With DFT (PBEsol), we obtain for substitutional fluorine on the nitrogen site in Ba2RuZnN (space group P4/mmm) (1 in 6) a substitutional energy of -1.9 eV. With DFT (r2SCAN), we obtain for substitutional oxygen on the nitrogen site (next to 1 Al, 1 In and 4 Sc) in Sc5In2AlN8 (space group C222) (1 in 16) a computed maximum gap around the Fermi energy of 1.291 eV and a computed energy gap between occupied and unoccupied states of 0.000 eV.